Formula & Space group & Case & Method & Remark & Result \\
\hline
orthorhombic WO3 & Pbcn & uniaxially strained by +0.5% along [100] & HSE & - & maximum distance from W to its first-shell neighbors 2.115 angstrom; mean strain normal to the load axis -0.069 % \\
Au2In5Sn3 & P1 & - & GGA-PBEsol & doubtful & mean density of states in a window of roughly ±0.4 eV centred on EF 0.402 states/eV per atom; AuSn4–AuIn4 mixing energy (Ccce endmembers as reference) -10.81 meV atom⁻¹ \\